Calculated properties

cubic rocksalt (B1) ZnO doped with cerium on 4.17% of the cation sites, charge-balanced by vacancies on 4.17% of the cation sites, relaxed lattice parameters and positions (zero stress), one Zn44Ce2O48 SQS, no configurational averaging | HSE06 on r2SCAN+rVV10 geometries (remark: not checked against measurements) | valence band offset relative to the wurtzite phase (anion-aligned) 0.10 eV | conduction band minimum relative to that of the wurtzite phase, anion-aligned 0.28 eV
B3-type AlN with Y at 8.33% cation-site occupancy, relaxed lattice parameters and positions (zero stress), one Al44Y4N48 SQS, no configurational averaging | HSE06 on r2SCAN+rVV10 geometries (remark: not checked against measurements) | valence band offset relative to the wurtzite phase (anion-aligned) -0.34 eV | conduction band minimum relative to that of the wurtzite phase, anion-aligned -0.68 eV